Simulation summary

the •Si≡O3 defect near the SiO2/Si(110) interface (4.3 Å into the amorphous SiO2 from interface 2, total charge 0, reaction: Si-H + HCl → Si-Cl + H2) was studied in r2SCAN+rVV10 (remark: one path at one site in one model; not checked against measurements), where its transition-state energy E_TS referenced to the isolated neutral passivated dangling bond and HCl(g) equals 1.68 eV, its relative energy of the final state (zero = neutral passivated site alone + HCl gas) equals -0.81 eV and its reaction energy from isolated reactants to isolated products equals -0.82 eV.